Calculated properties

1. W2Mo2BP (space group #4), ε_[100] = +1.5%, uniaxial: PBEsol cell volume per atom 13.9 Å³ per atom
2. Mg3Cd2O5 (space group #71): PBEsol cell volume per atom 10.9 Å³ per atom
3. PdNiCo2Sn4 (space group #164): vdW-DF-C09 cell volume per atom 17.7 Å³ per atom
4. GeBiSbSe4 (space group #160), (0001) plane strained biaxially by +0.75%: PET-OMat-S (machine-learned potential) (remark: doubtful: it relaxed to a cell whose proportions differ from the given one's by over 8%) cell volume per atom 25.9 Å³ per atom